DFT results

silicon-rich amorphous SiN:H containing 13 at.% hydrogen (modeled as Si₅₂N₅₆H₁₆), reaction Si-H + HF → Si-F + H2 of one molecule with one Si-H bond, for a single site chosen for its low-energy transition state, bond length 1.47 Å, the Si under attack bound to 1 H and 3 N and the departing H to 1 Si by r²SCAN+rVV10 (remark: the glass is a bond-switching model) → ΔZPE of the pre-reaction complex (vs. free molecule + bare glass) 0.08 eV, ΔZPE of reaction (free gas + empty glass → reacted glass + gas-phase by-product) -0.14 eV
organosilicate glass (SiCOH) with CH3/Si = 1/3 (Si₃₀C₁₀O₅₅H₃₀ model), reaction Si-O + NH3 → Si-NH2 + H-O of one molecule with one Si-O bond, local geometry of one 1.63 Å bond selected for low product-state energy: target Si linked to 3 O and 1 C, outgoing O to 2 Si with a bridging angle of 151° by r²SCAN+rVV10 (remark: the glass is a bond-switching model) → ΔZPE of the pre-reaction complex (vs. free molecule + bare glass) 0.08 eV, zero-point vibrational energy (ZPVE) correction to the saddle-point energy relative to the free molecule and the gas-free glass 0.05 eV, ZPE correction to ΔE_rxn (relative to the separated gas molecule and glass) 0.09 eV